Calculated properties

Compound; System; Theory; Remark; Energy of the heaped or upright form less the flat-lying form [eV]
cluster of 4 platinum atoms on an octahedrally coordinated (1T) PtSe2 monolayer; unreacted adsorbed state; r2SCAN+rVV10; "this method missed its lab check; rests on an intact structure that is metastable against reacting with the surface"; -0.70
GaAs(110)-supported Sn_6 cluster (bare support); unreacted adsorbed state; r2SCAN+rVV10; "this method missed its lab check; the flat form isn't level"; 0.21
a 6-atom Ti cluster on monolayer MoTe2; unreacted with the surface; r2SCAN+rVV10; "this method missed its lab check; the flat form isn't level"; -1.66
Zn_4 cluster supported on a MoSe2 monolayer; unreacted adsorbed state; rev-vdW-DF2; the same calculation in r2SCAN+rVV10 missed its lab check; -0.04
a 3-atom Fe cluster on TiN(111), with a full layer of NH in the places of the next N; unreacted with the surface; r2SCAN+rVV10; "this method missed its lab check; rests on an intact structure that is metastable against reacting with the surface; its magnetic state differs between methods; an idealized termination"; 0.69
Rh3 cluster on a (101)-oriented α-cristobalite SiO2 substrate with NH2 at an areal density of 4.9 nm⁻²; unreacted adsorbed state; r2SCAN+rVV10; "this method missed its lab check; may include a change of the surface itself; rests on an intact structure that is metastable against reacting with the surface; the surface is metastable, as it has a lower form"; -0.23
In_4 on bare Si(100)-p(2×2) with tilted (buckled) dimers; unreacted adsorbed state; HSE06+D3(BJ)//r2SCAN+rVV10; "the same calculation in r2SCAN+rVV10 missed its lab check; the flat form isn't level"; 1.76
W_3 cluster on the bare (0001) surface of hexagonal La2O3; unreacted adsorbed state; DFT-PBEsol; the same calculation in r2SCAN+rVV10 missed its lab check; 1.78
a 3-atom Au cluster on bare NiAl(110); unreacted with the surface; r2SCAN+rVV10; this method missed its lab check; 0.84
a 2-atom Zn cluster on monolayer 1T-HfS2; unreacted with the surface; HSE06+D3(BJ)//r2SCAN+rVV10; "the same calculation in r2SCAN+rVV10 missed its lab check; the program warned about an electronic state"; 0.05
a 3-atom Fe cluster on bare wurtzite ZnO(10-10); unreacted with the surface; rev-vdW-DF2; "the same calculation in r2SCAN+rVV10 missed its lab check; rests on an intact structure that is metastable against reacting with the surface"; 0.90
TaC(100)-supported Re_5 cluster (bare support); unreacted adsorbed state; DFT-PBEsol; the same calculation in r2SCAN+rVV10 missed its lab check; -0.58